crystal; symmetry; method; remark; result; lab value
Ca5Zn2Sn; I4/mcm; r2SCAN; -; "calcium 3d density of states at the Fermi energy per eV per calcium atom 0.65; zinc 3d density of states at the Fermi energy per eV per zinc atom 0.007; tin 5s density of states at the Fermi energy per eV per tin atom 0.013; tin 5p density of states at the Fermi energy per eV per tin atom 0.27"; -
Mo₂NbTi₈; #12; r2SCAN; -; atomic volume 16.9 Å^3/atom; -
ZnCN₃H₆I₃; #1; r2SCAN+rVV10 shifted to the HSE06 gap; -; "index of refraction at 37° to the a-axis for a wavelength of 589 nm 1.86; RI at 589 nm (vibration direction 20° from b) 1.94; refractive index at 589 nm at 44° to the c axis 1.96"; -
RhPtZn2; Fm-3m; r2SCAN; -; "rhodium 4d density of states at the Fermi energy per eV per rhodium atom 0.61; platinum 5d density of states at the Fermi energy per eV per platinum atom 0.26; zinc 3d density of states at the Fermi energy per eV per zinc atom 0.010"; -
LiCuCl4; P21/c; r2SCAN+rVV10; -; "d_NN(Cu–Cl) 2.18 Å; d_NN(Li–Cl) 2.52 Å"; -
Rh₃Sc₃GeAs₂; #189; r2SCAN; -; "occupation n_3d per Sc atom 1.9; centroid of the occupied Sc 3d PDOS (E_F = 0) -2.76 eV; occupation n_4d per Rh atom 8.3; centroid of the occupied Rh 4d PDOS (E_F = 0) -2.96 eV; occupation n_4s per Ge atom 1.4; centroid of the occupied Ge 4s PDOS (E_F = 0) -9.95 eV"; -
K2PdCl4F2; I4/mmm; r2SCAN; -; "distance to the convex hull 38 meV per atom; atomisation energy per atom 3.09 eV atom⁻¹; ρ 2.92 g/cm^3"; -
Hf₂I₃Br₃; #189; r2SCAN+rVV10; -; "occupation n_5d per Hf atom 2.7; occupied Hf 5d band centre relative to the VBM -4.19 eV; occupation n_5p per I atom 5.2; occupied I 5p band centre relative to the VBM -4.43 eV; occupation n_4p per Br atom 5.3; occupied Br 4p band centre relative to the VBM -5.08 eV"; -
Zr₂YLaO₇; #74; r2SCAN shifted to the HSE06 gap; -; "refractive index n (λ → ∞) 2.02; optical dielectric constant 4.09; refractive index at 589 nm 2.06; static electronic birefringence 0.002; optical birefringence at 589 nm 0.003; ν_d 40"; -
Na2GdIO6; P21/c; r2SCAN; -; "occupation n_5d per Gd atom 1.2; occupied Gd 5d band centre relative to the VBM -2.88 eV; occupation n_4f per Gd atom 7.1; occupied Gd 4f band centre relative to the VBM -2.14 eV; occupation n_5p per I atom 1.4; occupied I 5p band centre relative to the VBM -5.82 eV"; -
Nb₄YN₆; #63; r2SCAN; -; "ε_1 at 633 nm -2.7; ε_2 at 633 nm 21"; -
Zn₂HfLa; #123; r2SCAN; -; "free-carrier plasma energy without interband screening 3.69 eV; unscreened plasma energy (minimum over polarisation directions) 2.70 eV; lowest plasmon excitation energy 12.97 eV; −Re(ε)/Im(ε) at a wavelength of 633 nm 0.03; absorptance averaged over the solar spectrum in the opaque limit 42 %; light transmittance τ_v of a 10 nm layer 23 %"; -
OsLi₃Br₈; #21; r2SCAN+rVV10; -; "m_e* along a 1.4 mₑ; electron effective mass along the b axis 3.2 mₑ; conduction-band effective mass along c 22 mₑ"; -
InAgTeS; #24; r2SCAN+rVV10; -; "m*_h,a 0.90 mₑ; b-axis hole effective mass 1.0 mₑ; hole effective mass along the c axis 1.1 mₑ"; -
Y₃LaS₆; #11; r2SCAN; -; compression modulus 75 GPa; -
SnV₃Ta₂; #194; r2SCAN; -; density of states at the Fermi energy including spin-orbit interaction 1.23 per eV per atom; -
La4Al6O15; C2/c; r2SCAN+SOC; -; "spin-orbit-induced spin splitting in the valence band 0.00 meV; valence-band spin-splitting coefficient α 0.00 eV Å; spin-orbit-induced spin splitting in the conduction band 0.00 meV; conduction-band spin-splitting constant α 0.00 eV Å"; -
Ca₂O₂F₅; #65; r2SCAN; -; "occupation n_2p per O atom 3.4; occupied O 2p band centre relative to the VBM -7.04 eV; occupation n_2p per F atom 5.7; occupied F 2p band centre relative to the VBM -1.24 eV"; -
VSbS₂; #15; r2SCAN; -; atomic volume 20.8 Å^3/atom; -
ZnCa₂Ge₃; #194; r2SCAN; -; "ε_1 at 633 nm 17; ε_2 at 633 nm 20"; -
SnCeCs₂S₄; #10; HSE06; -; calculated electronic band gap 0.91 eV; -
Sn₂ZrF₈; #12; r2SCAN+rVV10; -; "DOS effective mass m*_DOS (holes) 5.7 mₑ; effective density of states for holes at T = 300 K 3.5e+20 cm^-3; E(VB) − E(VB−1) 0.01 eV"; -
Ga₂Li₂GeS₆; #43; r2SCAN; -; band gap E_g neglecting spin-orbit coupling (r2SCAN) 3.01 eV; band gap = 3.36 eV (orthorhombic, approximate value)
Sr2Ir3AgGa4; P-4m2; r2SCAN; metallic, and in good metals electrons carry most of the heat; "Pugh ratio (K/G) 3.88; longitudinal wave speed c_L 3.89 km/s; transverse acoustic velocity 1.70 km/s; average acoustic velocity 1.92 km/s; characteristic Debye temperature Θ 213 K; minimal lattice thermal conductivity (k_min) 0.56 W/mK"; -